Computed values

freestanding (001)-oriented rutile TiO2 (P42/mnm) film 10 cation layers thick, 2×2 cell, with 2 H2O taken up on each face per 84 Å² cell by r2SCAN+rVV10 (remark: not checked against measurements; sensitive to the arrangement of H; the k-mesh can miss a band edge) -> mean IE of the two faces 7.22 eV, EA (average of both surfaces) 4.69 eV, theoretical band gap (counting any surface states) 2.54 eV
polar orthorhombic (Pca21) ZrO2 with Bi on 18.8% of the cation sites and compensating vacancies on 4.69% of the O sites, stress-free, one quasi-random Zr26Bi6O61 cell, uniform polarization reversal through the tetragonal structure by HSE06 on r2SCAN+rVV10 geometries (remark: not checked against measurements; a more distorted form of the stress-free polar phase is lower; the tetragonal structure is distorted; the reversed state isn't stable) -> energy barrier to the tetragonal phase 26.0 meV per formula unit
a 5-layer stack of WS2 in AbA BcB AbA CaC AcA stacking, sites lettered from the bottom, anions in capitals by optB86b-vdW (remark: not checked against measurements) -> VBM energy with the top-side vacuum level set to zero -5.261 eV, conduction-band minimum (CBM) measured from the upper-surface vacuum level -4.184 eV
bare Pt(111) slab, one impact of a neutral 14.3 eV Xe atom, incident at 45° from the normal, on a line that passes 1.37 Å from Pt at the top and 0.74 Å from Pt at the top, slab at 0 K, depths below the host's highest atom, negative above it by r2SCAN molecular dynamics (remark: one trajectory, not a mean) -> depth z of the projectile 1.3 fs into the simulation -4.37 Å, depth z of the projectile 16.5 fs into the simulation -3.87 Å, depth z of the projectile 30.6 fs into the simulation -3.41 Å, depth z of the projectile 44.8 fs into the simulation -2.95 Å, depth z of the projectile 59 fs into the simulation -2.49 Å, depth z of the projectile 73.7 fs into the simulation -2.06 Å
c-Si, selenium at a substitutional site, charge +1, spin 1/2, about Td symmetry, nucleus: Si with 4 Si at 2.35 to 2.36 Å, 3.86 Å from the atom with the most spin, mean of 12 alike by DD-PBE0 on HSE06 geometries (remark: the isotropic part lacks core polarization) -> A_iso(²⁹Si) -3.41 MHz, axial component b of the ²⁹Si hyperfine tensor (A∥ = a + 2b) -0.46 MHz
a-InGaZnO4 cooled at a rate of 270 × 10¹² K/s, O atom (bonded to 3 In and 1 Zn at 2.05 to 2.24 Å), defect-free, quenched sample 8 by HSE06 on r2SCAN geometries (remark: such values missed their lab check; a learned potential made the glass; the sign means little, as η is near 1) -> ¹⁷O NMR quadrupolar coupling parameter C_Q -2.62 MHz
α-quartz SiO2 (P3221), C on Si's site next to F on O's site, in its lowest form at each charge by HSE06 hybrid DFT (remark: not checked against measurements) -> V_rel (q = +1, EF = VBM) -21.3 Å3, relaxation volume for q = +1, EF at the CBM -4.4 Å3, change in formation energy per unit tensile biaxial strain in the (001) plane for charge state +1 with the Fermi level at the valence band maximum 88 meV/%, strain sensitivity of the defect formation energy under [100] uniaxial tensile stress, signed minimum over orientations (q = +1, Fermi level at VBM) 15 meV/%, maximum strain derivative of the defect formation energy over orientations, uniaxial tension along [100], charge state +1, Fermi level at the VBM 88 meV/%
amorphous Ga2O3, O atom (bonded to 3 Ga at 1.80 to 2.14 Å) (the lower in coupling of 2 such), defect-free, quenched sample 4 by HSE06 on r2SCAN geometries (remark: such values missed their lab check; a learned potential made the glass) -> ¹⁷O NMR quadrupolar coupling parameter C_Q 5.15 MHz
H solute at the Σ5(210)[001] STGB in bcc W, one solute atom per 0.90 nm² by r2SCAN meta-GGA (remark: this method missed its lab check) -> solute binding energy at the most stable site relative to an interstitial site in bulk W, negative if bound -1.03 eV
the aqueous equilibrium [InF3(H2O)4] + F⁻ ⇌ [InF4(H2O)2]⁻ + 2 H2O by DLPNO-CCSD(T)/CBS//B3LYP-D4 plus ωB97M-V/SMD solvation with no outer waters (remark: the same calculation in ωB97M-V/SMD missed its lab check; the method's mean absolute error on like measurements is 9.5 log units) -> log10 K_assoc at T = 25 °C 19.3
the gas-phase dissociative ionization e⁻ + GaCl → Ga + Cl⁺ + 2 e⁻ by PBE0-D3(BJ)//ωB97X-D3(BJ) (remark: not checked against measurements) -> thermochemical threshold at 0 K 17.70 eV
Ta (Im-3m), r2SCAN structure by LAK -> ρλ at constant λ 4.54 ×10⁻¹⁶ Ω m²
the gas-phase dissociative electron attachment e⁻ + TaCl4(NSi2H6) → TaCl3(NSi2H6)⁻ (rearranged) + Cl by B2GP-PLYP-D3(BJ)//ωB97X-D3(BJ) (remark: not checked against measurements) -> thermochemical threshold at 0 K 1.95 eV
SiC(CH3)(NCH3)2 on the (0001) surface of cobalt by RPBE//rev-vdW-DF2 (remark: the same calculation in rev-vdW-DF2 missed its lab check; some starts fell apart, so it may be short-lived) -> formation energy referenced to gas-phase CH4, NH3, SiH4 and H2 6.45 eV
monoclinic (P21/c) Hf0.5Zr0.5O2 with Y on 6.25% of the cation sites, compensating vacancies on 1.56% of the O sites and uncompensated vacancies on 1.56% of the O sites, stress-free, one quasi-random Hf15Zr15Y2O62 cell by HSE06 hybrid DFT (remark: not checked against measurements; only r2SCAN+rVV10 found the lowest electronic state) -> theoretical band gap (counting any defect levels) 1.58 eV
single W atom on freestanding pristine hexagonal bilayer SiO2 by HSE06+rVV10 on r2SCAN+rVV10 geometries (remark: the same calculation in r2SCAN+rVV10 missed its lab check; the top is a crossing of two electronic states) -> energy at the top of the pass-through barrier, relative to the atom far from the sheet 1.19 eV
CH3CHCHC(CH3)O on the Al-terminated (100) surface of RuAl by detailed balance with unit sticking on RPBE//rev-vdW-DF2 (remark: the same calculation in rev-vdW-DF2 missed its lab check on binding energies) -> log10(k_des/s⁻¹) at 200 °C 2.4, log10(k_des/s⁻¹) at 300 °C 5.3, log10(k_des/s⁻¹) at 400 °C 7.3
reaction Mo((CH3)3CN)* → Mo* + (CH3)3CN* on Mo/N-terminated β-Mo2N(001) by optB88-vdW//rev-vdW-DF2 (remark: this method puts whole depositions too far uphill; the program warned about an electronic state) -> reaction energy at infinite separation of the adsorbed species 0.34 eV
WSi2, step along [1-11] on the (110) surface, C11b structure, unreconstructed, one layer high, from the vicinal (3 2 -1) surface with terraces 9.8 Å wide, lowest-energy edge termination in PBEsol at midway chemical potentials, whose least coordinated atom is Si with 5 neighbours, stoichiometric by DFT (PBEsol) -> step relaxation energy per period (unrelaxed minus relaxed) 100 meV, number of extra broken bonds per step period relative to the terraces (3.13 Å cutoff) 4, repeat distance along the step 4.52 Å, height difference between adjacent terraces 2.27 Å
the gas-phase ion-pair formation e⁻ + GeH(vinyl) → GeH⁺ + C2H3⁻ + e⁻ by ωB97M-V//ωB97X-D3(BJ) (remark: not checked against measurements) -> thermochemical threshold at 0 K 10.13 eV
GaN (P63mc) with Ge on 1.39% of the Ga sites (6.1×10²⁰ cm⁻³), periodic array of neutral dopants, at the undoped r2SCAN lattice, no spin-orbit coupling by TASK on r2SCAN geometries (remark: not checked against measurements) -> height of the Fermi level above the conduction band bottom in the undoped crystal with the same free-electron density and a uniform neutralising background 0.947 eV
O-terminated TiN(111) with 1 ML O on the sites of the next N layer and H on 1/3 of the O atoms, reaction OH* + Hacac → acac* + H2O (Hacac = acetylacetone (enol)), 0.93 nm² cell by RPBE//r2SCAN+rVV10 (remark: not checked against measurements) -> reaction energy before product desorption, relative to the separated reactants 1.39 eV, ΔE, separated reactants → separated products 1.75 eV, product desorption energy 0.37 eV
metathesis reaction Al(CH3)2Cl + BH3 → AlH(CH3)Cl + BH2CH3 in the gas phase by ωB97X-D3(BJ) -> reaction entropy ΔSr (298 K, 1 bar) 17.8 J/(mol K), ΔZPE of reaction 1.9 kJ mol⁻¹
an isolated pair of neutral N and Ta atoms, lowest electronic state found, relative to the separate atoms by scalar-relativistic r2SCAN (remark: not checked against measurements; lacks spin-orbit coupling, which matters here) -> V(r = 0.8 Å) 132.0 eV, V(r = 0.9 Å) 73.89 eV, V(r = 1 Å) 40.21 eV, V(r = 1.1 Å) 20.36 eV, V(r = 1.2 Å) 8.443 eV, V(r = 1.3 Å) 1.201 eV
non-crystalline In–Ga–Zn oxide with [In]:[Ga]:[Zn] = 5:1:6, O atom (neighbours Zn at 1.98 Å (which has 4 O), Zn at 2.00 Å (4 O), In at 2.14 Å (4 O), In at 2.23 Å (6 O); 3.18 Å from the defect) at an O vacancy (charge +1; the missing O was bonded to 2 In and 2 Zn; nearest metals In at 1.7 Å, In at 2.1 Å, Zn at 2.4 Å, Zn at 2.7 Å and Zn at 2.9 Å) by HSE06 on r2SCAN geometries (remark: a learned potential made the glass; it may ionize in a larger cell; this form is never the stable one in HSE06) -> s-orbital spin population in the atom's PAW sphere 0.006 electrons, on-site p spin magnetisation within the PAW radius 0.062 electrons
Rh (Fm-3m), Sb on Rh's site at the 1/2⟨110⟩ 60° dislocation, Burgers vector 1/2⟨110⟩, line along ⟨110⟩, glide plane (111), one defect per 8.0 Å of line by RPBE on PBEsol geometries (remark: the same calculation in r2SCAN missed its lab check in other metals) -> Eb to the dislocation, positive if attractive 0.55 eV
gas-phase reaction NbBr → Nb + Br by a collision-limit estimate on ωB97M(2)//PBE0-D3(BJ) (remark: not checked against measurements; spin-orbit coupling is treated only roughly) -> common logarithm of an upper bound on the high-pressure-limit rate constant in s⁻¹ at 200 °C -27.3, common logarithm of an upper bound on the high-pressure-limit rate constant in s⁻¹ at 300 °C -20.0, common logarithm of an upper bound on the high-pressure-limit rate constant in s⁻¹ at 400 °C -14.9
pair of neutral He and Ne atoms in vacuum, lowest electronic state found, positive if the Ne end is positive by scalar-relativistic r2SCAN -> dipole at 0.05 Å internuclear separation 0.28 D, dipole at 0.07 Å internuclear separation 0.63 D, dipole at 0.1 Å internuclear separation 1.32 D, dipole at 0.125 Å internuclear separation 1.95 D, dipole at 0.15 Å internuclear separation 2.49 D, dipole at 0.2 Å internuclear separation 3.18 D
thermal ALD cycle RuO4 / purge / N2H4 / purge for Ru on Ru(10-11), doses: 10 Pa for 2 s then 100 Pa for 10 s, with 5 s purges by a mean-field microkinetic model on rev-vdW-DF2 (worse than guessing on published processes) (remark: this model missed its lab check; no growth of Ru; that may be false, as this functional puts deposition too far uphill) -> net growth per cycle of ruthenium at a deposition temperature of 100 °C 0.00 atoms/nm²
MoNiP2 (P63/mmc), r2SCAN structure by DFT (PBEsol) -> ballistic-limit conductance per cross-sectional area, current crossing the (0001) plane 0.380 ×10¹⁵ S/m², ballistic-limit conductance per cross-sectional area, current crossing the (10-10) plane 0.383 ×10¹⁵ S/m², ballistic-limit conductance per cross-sectional area, current crossing the (11-20) plane 0.375 ×10¹⁵ S/m², ballistic-limit conductance per cross-sectional area, current crossing the (10-11) plane 0.387 ×10¹⁵ S/m²
InP(110) + 10.9 F/nm² (adsorbed on the bare surface), removal of one surface atom as In(g), 1.47 nm² cell by rev-vdW-DF2//r2SCAN+rVV10 (remark: not checked against measurements; a rebuilt layer, which a real surface needn't reach; an upper bound) -> lowest-energy removal cost among the sites examined, any ligands taken off the surface 4.50 eV
the gas-phase ion-pair formation e⁻ + Fe(OH)2 → Fe(OH)⁺ + OH⁻ + e⁻ by PBE0-D3(BJ)//ωB97X-D3(BJ) (remark: not checked against measurements) -> thermochemical threshold at 0 K 10.47 eV